Computed values

YPt2Al3 (P-3m1); optB88-vdW (remark: doubtful); density of states within about 0.4 eV of the Fermi level: 0.387 states/eV per atom
TiPt3Se8 (P-3m1), neutral interstitial F (F_i), 36-atom simulation cell; HSE06+D3(BJ); density of states within about 0.4 eV of the Fermi level: 0.122 states/eV per atom
ZrTi2N3 (P-3m1); PBEsol; density of states within about 0.4 eV of the Fermi level: 0.373 states/eV per atom
ScZrRu2 (Fm-3m), neutral Ru antisite on the Zr site (Ru_Zr), 32-atom simulation cell; LAK (remark: doubtful: the average over energy may be far from the value at the Fermi level itself, and can even change the other way); density of states within about 0.4 eV of the Fermi level: 0.461 states/eV per atom